Computed values

Q: What does r2SCAN give for rutile GeO₂:W (P42/mnm) with W_Ge on 2.08% of Ge sites, 7.5×10²⁰ cm⁻³ (periodic charge-neutral dopants, lattice of the undoped crystal from r2SCAN, site point group mmm, no spin-orbit coupling) (remark: not checked against measurements; another form is close in energy, and other methods may prefer it; dopant states pin the Fermi level, so the carrier count is an estimate)?
A: The mean energy of the lowest minority-spin W d level in the conduction band (above the valence band edge) is 3.88 eV, the bottom of the lowest minority-spin W d level in the conduction band (above the valence band edge) is 3.85 eV, the top of the lowest minority-spin W d level in the conduction band (above the valence band edge) is 3.92 eV, the filling of the lowest minority-spin W d level in the conduction band is 0.0 % and the share on W of the lowest minority-spin W d level in the conduction band is 65 %.